DFT results

Within r2SCAN+rVV10, a (001)-oriented surface of AcBiO2Te (I4mm) (remark: may be polar) is found to have a γ_surf of 0.8 J/m².
Within DFT (r2SCAN), the (11-24) surface of WB3 (P63/mmc) is found to have a workfunction of 4.9 eV.
SrRuO4 (P-6) was studied in hybrid DFT (HSE06), where its calculated direct band gap equals 2.73 eV.
Within r2SCAN+rVV10, BaNb3Te3 (P21/m) is found to have a ΔH_f of -0.9 eV/atom.
Bi2Zr6O15 (P-1) was studied in DFT-PBEsol, where its modulus of rigidity equals 61 GPa and its Young's modulus E equals 155 GPa.
Within DFT (r2SCAN), MgPtTeO6 (P-31c) is found to have a modulus of rigidity of 74 GPa and a Young's modulus E of 188 GPa.
LiSiSe2 (P-1) was studied in r2SCANh, where its ΔH_f equals -0.9 eV/atom.
HfTiTe (P4/nmm) was studied in r2SCAN+D4, where its modulus of rigidity equals 35 GPa and its Young's modulus E equals 85 GPa.